Simulation summary

r²SCAN run on rhombohedral BiFeO3 [R3c], -2% biaxial strain in the (0001) plane finished: lowest q = 0 optical phonon frequency ν_opt (minus sign if imaginary) = 88.95 cm⁻¹
r²SCAN run on Y2In2AlN5 [R-3m, rhombohedral] finished: unit-cell parameter a = 3.310 Å, cell parameter along the c axis = 39.66 Å, volumetric mass density = 6.677 g cm⁻³, ⟨d_NN⟩ = 2.304 Å, minimum first-shell coordination distance d_min of Al = 2.211 Å, distance from Al to its farthest first-shell neighbor = 2.211 Å
r²SCAN run on MnAl5 [P-62m], +1.5% biaxial strain in the (0001) plane, other dimensions held (remark: without LO-TO splitting) finished: highest optical phonon frequency at Γ = 412 cm⁻¹
r²SCAN run on Ta2VCN2 [Pm, monoclinic] finished: electron-phonon coupling constant λ = 0.405, electron mean free path at room temperature = 6.454 nm
PBEsol run on BiGaSO6 [P312, trigonal] finished: volume = 11.3 Å³ per atom
PBEsol run on Co2Al2Si [P-3m1, trigonal] finished: bulk elastic modulus = 173 GPa
PBEsol run on AgHg2BSe3S [Pmn21, orthorhombic] finished: Hill shear modulus = 19.95 GPa, Young's modulus E in the Hill approximation = 54.07 GPa, highest Γ-point phonon frequency of the simulation cell = 641.5 cm⁻¹, enthalpy of mixing ΔH_mix from the Pmn21 end members AgHg2BS4 and AgHg2BSe4 = -5.809 meV atom⁻¹, Poisson's ratio ν_H in the Hill approximation = 0.355, speed of sound (longitudinal, polycrystalline) = 3.501 km/s
PET-OMat-S (machine-learned potential) run on W5TaN6 [P3m1, trigonal] finished: elastic stiffness coefficient c44 = 49.76 GPa, Poisson's ratio ν_H in the Hill approximation = 0.381, speed of sound (longitudinal, polycrystalline) = 5.398 km/s, polycrystalline shear wave velocity = 2.367 km/s, Θ_D (elastic) = 346.6 K